{"formula": "YCuSbO", "sg": "P4/nmm", "xc": "r2SCAN meta-GGA", "ε″ (interband, 3 eV)": 4.0, "ε″ (interband, 5 eV)": 6.7}
{"formula": "Au₃Pd₄Ge", "sg": "I4/mmm, #139", "xc": "r2SCAN meta-GGA", "orbital-resolved DOS at E_F for Pd 4d (eV⁻¹ per Pd atom)": 0.33, "orbital-resolved DOS at E_F for Au 5d (eV⁻¹ per Au atom)": 0.15, "orbital-resolved DOS at E_F for Ge 4s (eV⁻¹ per Ge atom)": 0.065, "orbital-resolved DOS at E_F for Ge 4p (eV⁻¹ per Ge atom)": 0.59}
{"formula": "MgIrIn4", "sg": "I4/mcm", "xc": "r2SCAN meta-GGA", "In quadrupolar coupling magnitude [MHz]": 214, "highest pure quadrupole resonance frequency of indium [MHz]": 34.1}
{"formula": "TlBiCoF6", "sg": "P3", "xc": "HSE06 hybrid DFT", "theoretical minimum direct band gap [eV]": 4.90, "theoretical E_g (with SOC) [eV]": 4.22}
{"formula": "ScRh2Sn2", "sg": "Pmmn", "xc": "r2SCAN meta-GGA", "optical reflectivity R at 450 nm [%]": 42, "optical reflectivity R at 550 nm [%]": 44, "optical reflectivity R at 633 nm [%]": 47, "optical reflectivity R at 650 nm [%]": 48}
{"formula": "GaAuCuPd", "sg": "Pmmm, #47", "xc": "r2SCAN meta-GGA", "volume-specific absorption cross-section σ_abs/V of a small sphere in H₂O (400–700 nm) [μm²/μm³]": 21, "volume-specific absorption cross-section σ_abs/V of a small sphere in H₂O (700–1350 nm) [μm²/μm³]": 5.6}
{"formula": "Zn₂RbSbH₂", "sg": "Cmcm, #63", "xc": "r2SCAN meta-GGA", "density of states effective mass for electrons [m₀]": 2.0, "effective conduction band density of states (300 K) [cm⁻³]": 7e+19, "energy of the next conduction band above the lowest one [eV]": 0.52, "effective mass of holes [m₀]": 0.86, "hole DOS mass m_dh [m₀]": 1.0, "effective DOS N_v (T = 300 K) [cm⁻³]": 2.5e+19}
{"formula": "C12H12N2O4", "sg": "P-1", "xc": "r2SCAN+rVV10", "elastic stiffness constant C11 [GPa]": 16.7, "elastic stiffness constant C12 [GPa]": 9.5, "elastic stiffness constant C13 [GPa]": 15.7, "elastic stiffness constant C22 [GPa]": 49.3, "elastic stiffness constant C23 [GPa]": 18.7, "elastic stiffness constant C33 [GPa]": 87.3}
{"formula": "Bi₃Pd₃Sr", "sg": "P6₃/m, #176", "xc": "r2SCAN+rVV10", "DOS(E_F) [per eV per atom]": 0.56}
{"formula": "HfMn₂Sr₃O₉", "sg": "P3̄m1, #164", "xc": "HSE06 hybrid DFT", "maximum absolute local magnetic moment on Mn (atomic-sphere integration) [μB]": 2.56}
{"formula": "AlIrFeTa", "sg": "F4̄3m, #216", "xc": "r2SCAN meta-GGA", "optical reflectivity R at 450 nm [%]": 46, "optical reflectivity R at 550 nm [%]": 46, "optical reflectivity R at 633 nm [%]": 46, "optical reflectivity R at 650 nm [%]": 46}
{"formula": "VS", "sg": "P63/mmc", "xc": "r2SCAN meta-GGA", "bulk modulus B [GPa]": 97}
{"formula": "C₄H₂Cl₂N₂S", "sg": "P2₁/c, #14", "xc": "HSE06 hybrid DFT", "theoretical minimum direct band gap [eV]": 3.45, "theoretical E_g (with SOC) [eV]": 3.35}
{"formula": "Y6FeIn2", "sg": "P-62m", "xc": "r2SCAN meta-GGA", "G [GPa]": 29.1, "Young's modulus [GPa]": 74.0, "Poisson's ratio": 0.27, "density [g/cm3]": 5.38, "bulk modulus of elasticity [GPa]": 54.2, "universal elastic anisotropy index": 0.33}
{"formula": "Cr₂NiCuO₈", "sg": "C2/m, #12", "xc": "HSE06 hybrid DFT", "theoretical minimum direct band gap [eV]": 2.74}
{"formula": "Bi₂Ca₄Sb", "sg": "I4̄2d, #122", "xc": "r2SCAN+rVV10", "bismuth 6s occupation number per atom": 1.8, "DOS-weighted average of E − E_F over occupied Bi 6s states [eV]": -9.99, "bismuth 6p occupation number per atom": 4.7, "DOS-weighted average of E − E_F over occupied Bi 6p states [eV]": -1.33, "antimony 5s occupation number per atom": 1.8, "DOS-weighted average of E − E_F over occupied Sb 5s states [eV]": -8.35}